{"formula": "N₂O adsorbate on the clean (111) surface of rhodium", "case": "1.01 intact molecules per nm²", "xc": "r2SCAN+rVV10", "remark": "at best metastable, as a reacted form is lower in r2SCAN+rVV10", "adsorbate net charge from Bader analysis [e]": -0.67, "Φ(with adsorbate) − Φ(without adsorbate) [eV]": 0.41}
{"formula": "O interstitial at the asymmetric Σ75 (3 4̄ 0)/(2 1̄1 10) grain boundary in fcc Ir (misorientation 52.2°)", "case": "number 2 of 132 candidate sites, most stable first, ranked by a machine-learned force field, solute areal density 0.9 nm⁻²", "xc": "r2SCAN + Landauer transport", "remark": "this method missed its lab check on pure metals' clean boundaries", "additional specific resistance due to the solute [fΩ m²]": 0.010, "RA [fΩ m²]": 0.597, "average electron reflection coefficient, incident from the (3 4̄ 0) grain [%]": 55.1, "average electron reflection coefficient, incident from the (2 1̄1 10) grain [%]": 54.4, "Landauer conductance per unit area [×10¹⁵ S/m²]": 0.9166}
{"formula": "TiSi₂", "sg": "Fddd, No. 70", "case": "N bound to the Si vacancy", "xc": "RPBE on rescaled r2SCAN geometries", "remark": "not checked against measurements", "log10 of the vacancy-to-host-atom ratio at which half of the nitrogen is trapped at 100 °C": -16.0, "log10 of the vacancy-to-host-atom ratio at which half of the nitrogen is trapped at 400 °C": -9.2, "log10 of the vacancy-to-host-atom ratio at which half of the nitrogen is trapped at 800 °C": -6.0}
{"formula": "gas-phase dissociative ionization e⁻ + Si(allyl)H3 → Si(allyl)H2⁺ + H + 2 e⁻", "xc": "ωB97M-V//ωB97X-D3(BJ)", "remark": "not checked against measurements", "thermochemical threshold at 0 K [eV]": 10.29}
{"formula": "zinc-blende SiGe", "sg": "F-43m", "case": "interstitial Cr, an ordered alloy, in the lowest form on its migration path", "xc": "HSE06 hybrid DFT", "remark": "a rival form or path lies close; not checked against measurements", "isotropic elastic dipole in charge state +1 with the Fermi level at the VBM (positive for lattice expansion) [eV]": 6.1}
{"formula": "the gas-phase reaction SbH2(OH) → SbH + H2O", "xc": "ωB97M-V//PBE0-D3(BJ) in PySCF", "remark": "not checked against measurements; the products need a change of spin", "ΔH‡ (298 K), one step [kJ mol⁻¹]": 204.8}
{"formula": "gas-phase ion-pair formation e⁻ + Si(NMe2)(OEt) → Si(NMe2)⁺ + OEt⁻ + e⁻", "xc": "PBE0-D3(BJ)//ωB97X-D3(BJ)", "remark": "not checked against measurements", "thermochemical threshold at 0 K [eV]": 9.38}
{"formula": "adsorbed SnF₄ on hydroxylated alpha-Al₂O₃(0001), 15.3 bridging OH/nm²", "case": "0.73 intact molecules per nm²", "xc": "r2SCAN+rVV10", "remark": "at best metastable, as a reacted form is lower in r2SCAN+rVV10; a bond of the surface opens", "deformation energy of the surface [eV]": 1.90, "adsorbate distortion energy [eV]": 1.97, "ΔE_int of the deformed adsorbate and slab [eV]": -6.18, "nonlocal dispersion contribution to the adsorption energy [eV]": -0.34, "ΔZPE_ads [eV]": 0.04, "largest harmonic wavenumber of the adsorbed species [1/cm]": 625}